Formula & Space group & Theory & Result \\
\hline
SrPt$_2$GaAl & #119 & MACE-MPA-0 (machine-learned potential) & VRH shear modulus G 26.28 GPa; Young's modulus E in the Hill approximation 71.15 GPa; elastic stiffness constant C$_{11}$ 109.5 GPa; elastic stiffness constant C$_{12}$ 53.67 GPa; elastic stiffness constant C$_{13}$ 73.44 GPa; elastic stiffness constant C$_{33}$ 116.8 GPa \\
Rb$_2$OsF$_6$ & #225 & SevenNet-l3i5 (machine-learned potential) & VRH shear modulus G 7.17 GPa; Young's modulus E in the Hill approximation 18.45 GPa; elastic stiffness constant C$_{11}$ 21.91 GPa; elastic stiffness constant C$_{12}$ 10.64 GPa; elastic stiffness constant C$_{44}$ 8.43 GPa; Hill-averaged Poisson ratio 0.286 \\
BeCd$_3$SeTe$_3$ & #8 & PET-OMAD-S (machine-learned potential) & VRH shear modulus G 14.49 GPa; Young's modulus E in the Hill approximation 39.26 GPa; largest normal-mode wavenumber at the simulation cell's Brillouin-zone center 428.9 cm⁻¹; Hill-averaged Poisson ratio 0.355; longitudinal wave speed c$_L$ in a polycrystal 3.357 km/s; aggregate shear-wave velocity V$_S$ 1.592 km/s \\
Ta$_2$VO$_6$ & #12 & CHGNet 0.3.0 (machine-learned potential) & VRH shear modulus G 39.49 GPa; Young's modulus E in the Hill approximation 103.0 GPa; Hill-averaged Poisson ratio 0.304; longitudinal wave speed c$_L$ in a polycrystal 4.405 km/s; aggregate shear-wave velocity V$_S$ 2.336 km/s; Debye temperature from elastic constants 330.8 K \\
FrK$_2$As & #225 & PBEsol & VRH shear modulus G 7.32 GPa; Young's modulus E in the Hill approximation 18.95 GPa; elastic stiffness constant C$_{11}$ 24.19 GPa; elastic stiffness constant C$_{12}$ 10.96 GPa; elastic stiffness constant C$_{44}$ 7.83 GPa \\
YLu$_7$C$_3$N & #8 & PET-MAD-S 1.6 (machine-learned potential) & VRH shear modulus G 37.92 GPa; Young's modulus E in the Hill approximation 93.82 GPa; largest normal-mode wavenumber at the simulation cell's Brillouin-zone center 498.9 cm⁻¹; energy of mixing ΔE$_{mix}$ (reference states: Y$_8$C$_3$N and Lu$_8$C$_3$N, both in space group R$\bar{3}$m) -2.361 meV atom⁻¹; Hill-averaged Poisson ratio 0.237; longitudinal wave speed c$_L$ in a polycrystal 3.471 km/s \\
RbKSc$_2$As$_2$O & #107 & PBEsol & VRH shear modulus G 25.73 GPa; Young's modulus E in the Hill approximation 62.24 GPa; elastic stiffness constant C$_{11}$ 114.2 GPa; elastic stiffness constant C$_{12}$ 47.50 GPa; elastic stiffness constant C$_{13}$ 11.33 GPa; elastic stiffness constant C$_{33}$ 31.48 GPa \\
Ir3WO8 & Immm & PET-OMat-S (machine-learned potential) & VRH shear modulus G 94.23 GPa; Young's modulus E in the Hill approximation 251.6 GPa; largest normal-mode wavenumber at the simulation cell's Brillouin-zone center 816.8 cm⁻¹; Hill-averaged Poisson ratio 0.335; longitudinal wave speed c$_L$ in a polycrystal 5.895 km/s; aggregate shear-wave velocity V$_S$ 2.936 km/s \\
Pt$_3$Cu$_4$ & #146 & EAM (force field) & VRH shear modulus G 44.91 GPa; Young's modulus E in the Hill approximation 124.2 GPa; elastic stiffness constant C$_{11}$ 261.1 GPa; elastic stiffness constant C$_{12}$ 144.7 GPa; elastic stiffness constant C$_{13}$ 125.8 GPa; elastic stiffness constant C$_{33}$ 276.6 GPa \\
InAlS$_2$ & #12 & SevenNet-0 (machine-learned potential) & VRH shear modulus G 7.41 GPa; Young's modulus E in the Hill approximation 18.57 GPa; Hill-averaged Poisson ratio 0.252; longitudinal wave speed c$_L$ in a polycrystal 2.685 km/s; aggregate shear-wave velocity V$_S$ 1.545 km/s; Debye temperature from elastic constants 169.2 K \\
Ca2Rh2Fe2As3P & C2 & SevenNet-l3i5 (machine-learned potential) & VRH shear modulus G 36.30 GPa; Young's modulus E in the Hill approximation 94.84 GPa; largest normal-mode wavenumber at the simulation cell's Brillouin-zone center 387.2 cm⁻¹; energy of mixing ΔE$_{mix}$ (reference states: CaRhFeP$_2$ and CaRhFeAs$_2$, both in space group I$\bar{4}$m2) -8.539 meV atom⁻¹; Hill-averaged Poisson ratio 0.306; longitudinal wave speed c$_L$ in a polycrystal 4.468 km/s \\
WMoS2Te2 & P2/m & PET-OMAD-S+D3(BJ) (machine-learned potential) & VRH shear modulus G 46.57 GPa; Young's modulus E in the Hill approximation 115.6 GPa; Hill-averaged Poisson ratio 0.241 \\